Simulation summary

* Tl4Nb2S11 (P-1), (110) slab, terminated by TlS3 over Tl, from the bulk band edges: HSE06 valence band maximum below the vacuum level 5.28 eV
* AgSbSCl2 (Cmcm): r2SCAN+rVV10 energy above the convex hull 18 meV/atom, atomization energy per atom 3.01 eV/atom, mass per unit volume 4.72 g/cc, formation energy E_f calculated with spin–orbit coupling (SOC) -0.669 eV/atom
* α-AgSbS2 (C2/c), (101) slab, terminated by a half-occupied layer of Ag over S: r2SCAN half the trace of the surface stress tensor (tensile positive) 0.2 N/m
* baddeleyite (ZrO2), F-on-O substitution complexed with a Nb-on-Zr substitution: PBE0 (+2/+1) level relative to the valence band maximum 3.86 eV, (+1/0) level relative to the valence band maximum 4.47 eV
* Y5Mg8Cu5 (Pmma), neutral vacancy on the Cu sublattice, Wyckoff position 2e at (0.25, 0, 0.78), Cu-rich limit: r2SCAN defect formation energy without geometry optimisation 0.90 eV, ΔM_net 0.0 Bohr magnetons
* MgTa2O6 (Pbcn), Cl-on-O substitution, 8d: 0.08, 0.12, 0.59: HSE06 (remark: further charges may be stable) (+1/0) level relative to the valence band maximum 4.53 eV, donor ionization energy (+1/0) 1.23 eV, acceptor ionization energy (0/−1) 4.61 eV, (0/−1) level's depth below the conduction band minimum 1.15 eV
* VCrB3 (Cmcm), (001) surface, ending in VCrB3 over VCrB3: r2SCAN surface energy 3.53 J/m^2
* Ba8Ni6N7 (C2/c), (11-1) surface, ending in half a plane of Ba over BaNi and N, from the bulk band edges: r2SCAN electron affinity 2.11 eV
* PKU-5 (Al4B6O15), Ho on Al's site, site 9b at 0.02 0.77 0.06, in the growth that favours it most: r2SCAN with HSE06 band edges defect formation enthalpy with the Fermi energy at midgap 2.87 eV
* Ca3MgPd3 (Cmcm), (001) surface, ending in CaPd over Ca: r2SCAN work function Φ 3.10 eV
* garnet Y3Al5O12, P diffusing interstitially, +5 charge state: HSE06 3D migration barrier 3.12 eV
* hafnon (HfSiO4), Al-on-Si substitution complexed with an Al-on-Si substitution: HSE06 (remark: the host may rearrange around Al_Si–Al_Si(+2)) E_bind (isolated defects minus complex) for Fermi energy at the valence band edge 0.91 eV
* Ga2SiS (I-42d), N-on-S substitution, under the most favorable growth conditions for the defect: r2SCAN with HSE06 band edges defect formation enthalpy with the Fermi energy at midgap 2.10 eV
* Y(CN2)F (P21/m), excess electron self-trapped as a small polaron: r2SCAN (remark: no self-trapped carrier was found) polaron binding energy 0.00 eV
* Bi3O2S3 (I4/mmm), O vacancy migration, ion charge: -2, path: the easiest: r2SCAN+rVV10 on a learned potential's paths migration energy ΔEm 0.40 eV
* Gd0.875Y0.125VO4 (I41/amd), random alloy: r2SCAN volume 13.7 Å^3/atom
* In2Se5 (C2/m): HSE06 calculated monolayer band gap 2.03 eV
* YH3 (P63cm), (10-10) surface, ending in H over YH, H and YH3: r2SCAN half the trace of the surface stress tensor (tensile positive) 0.4 N/m
* purple plague (AuAl2) (Fm-3m), Cu as a dilute alloying solute: r2SCAN (remark: it replaces Au; with a chemical potential of -1.45 eV for the replaced atom) enthalpy of solution from the pure element -0.58 eV
* Sr2DyNbO6 (P21/c), N on O's site, site 4e at 0.35 0.23 0.05: r2SCAN with HSE06 band edges PL band width W(300 K) for electron capture by the 0 state 0.71 eV
* orthorhombic AgGaS2, N-on-S substitution, 4a position (0.06, 0.61, 0.65), optimal growth conditions for forming this defect: r2SCAN with HSE06 band edges defect formation enthalpy with the Fermi energy at midgap 2.40 eV
* Mg6CdZnO8 (P4/mmm), F on O's site, site 2e at 0 0.5 0.5, in the growth that favours it most: r2SCAN with HSE06 band edges (remark: further charges may be stable) formation energy (charge +1, Fermi level at VBM) -0.54 eV, formation energy (charge 0, Fermi level at VBM) 2.41 eV
* cinnabar (HgS), (11-20) slab, terminated by S over 2 Hg and, on the other side, terminated by Hg over 2 S and 2 Hg: r2SCAN+rVV10 averaged surface energy E_surf 0.37 J/m^2, filled surface-state position with respect to the VB maximum 0.14 eV, azimuthally averaged mean surface stress (tensile > 0) 0.1 N/m
* orthorhombic perovskite BaZrS3, Ba antisite on the Zr site: r2SCAN+rVV10 with HSE06 band edges (remark: further charges may be stable) (0/−2) level relative to the valence band maximum 1.35 eV, (0/−2) level's depth below the conduction band minimum 0.46 eV
* ScTiSbO6 (P-31c), Sc vacancy, in the growth that favours it most: r2SCAN with HSE06 band edges (remark: further charges may be stable) formation energy (charge +3, Fermi level at VBM) 3.25 eV, formation energy (charge +2, Fermi level at VBM) 3.87 eV, formation energy (charge +1, Fermi level at VBM) 4.90 eV, formation energy (charge 0, Fermi level at VBM) 6.74 eV, formation energy (charge -3, Fermi level at VBM) 9.85 eV
* Y3Ag2Al7 (R-3m), Nb as a dilute alloying solute: r2SCAN (remark: it replaces Y; with a chemical potential of -1.92 eV for the replaced atom) enthalpy of solution from the pure element -0.71 eV
* CsTmS2 (R-3m), P-on-S substitution: r2SCAN+rVV10 with HSE06 band edges PL band width W(300 K) for electron capture by the 0 state 0.40 eV
* titanite (CaTiSiO5) (C2/c), (110) slab, terminated by O over CaSiO, from the bulk band edges: HSE06 electron affinity 4.15 eV
* BaNiSn3 (I4mm), (001) surface, ending in half a plane of Ba over Sn: r2SCAN work function Φ 2.62 eV
* HgCdS2 (Pmn21), (010) slab, terminated by CdS over CdS, from the bulk band edges: HSE06 valence band maximum below the vacuum level 6.42 eV
* Eu2Co(SO4)2(TeO3)2 (P-1), (010) slab, terminated by 2 O over O: r2SCAN outward relaxation of surface O atoms relative to the slab center -0.03 Å
* NdOCl (P4/nmm), O vacancy, in the growth that favours it most: r2SCAN with HSE06 band edges (remark: further charges may be stable) defect formation enthalpy with the Fermi energy at midgap -1.29 eV